rev-vdW-DF2 gives NiCl2* → NiCl* + Cl* on a NiAl(110) slab (Al/Ni-terminated) with a preadsorbed Cl coverage of 7.5 nm⁻² (slab cell with a surface area of 0.94 nm²) (remark: the saddle has no imaginary mode on a rigid slab; the layer rearranges into a higher form than its reference, and a lower one may exist) a TS Ni···Cl distance (bond cleavage) of 3.31 Å, a net Bader charge of the adsorbate at the transition state of -1.53 e and a ZPVE correction to the forward barrier height of -0.02 eV.